Compound & Case & Method & Remark & in vacuo electronic energy contribution to the free energy of activation at 25 °C [kJ/mol] & Implicit-solvent correction to the activation free energy at 25 °C [kJ/mol] & ΔZPE term of the free-energy barrier ΔG‡ at 25 °C [kJ/mol] & Thermal enthalpy part of the Gibbs energy barrier at 25 °C [kJ/mol] & Entropic barrier −TΔS‡ at 25 °C [kJ/mol] \\
\hline
aqueous scission of the aluminum–oxygen bond in AlCl₂(H₂O)-OAl(OH)₂(H₂O) (a molecular model for Al₂O₃) by HF in the presence of H₃O⁺ & 3 further explicit waters, etchant at 1 mol/L, its parts already together, a path on which the metal first binds the new group & ωB97M-V/SMD//B3LYP-D4 & this method missed its lab check; the metal has fewer neighbors than in many solids, so may react far more easily than its film; the metal may hold too few waters; ωB97M-V's barriers on metals are below measured ones; forms with a further bridge, which can be much lower, were left out & 109.7 & -61.5 & -2.2 & -1.5 & 1.2 \\
H₃PO₄-mediated Ge–O bond scission in the GeO₂ model cluster Ge(OH)₃-OGe(OH)₃ in water & 6 further explicit waters, etchant at 1 mol/L, associative path & ωB97M-V/SMD//B3LYP-D4 & this method missed its lab check; B3LYP-D4 and ωB97M-V disagree, so the saddle may be misplaced & 30.7 & -81.1 & 20.8 & -7.8 & 77.9 \\